Simulation summary

[r2SCAN+rVV10] tetragonal (P42/nmc) Hf0.5Zr0.5O2 with Mg on 6.25% of the cation sites and Ta on 12.5% of the cation sites, stress-free, one quasi-random Hf13Zr13Ta4Mg2O64 cell (remark: the tetragonal cell is distorted, and is tetragonal only on average): effective coordination number of magnesium = 4.8, mean bond length at Mg sites = 2.059 Å, effective coordination number of oxygen = 3.2, mean bond length at O sites = 2.113 Å
[r2SCAN+rVV10] Pca2₁ HfO2 with 6.25% Mg on cation sites, compensated by vacancies on 3.12% of O sites, (111) film, -2% epitaxial strain, one Hf30Mg2O62 SQS supercell: effective coordination number of magnesium = 5.4, mean bond length at Mg sites = 2.071 Å, effective coordination number of hafnium = 6.6, mean bond length at Hf sites = 2.112 Å, effective coordination number of oxygen = 3.4, mean bond length at O sites = 2.109 Å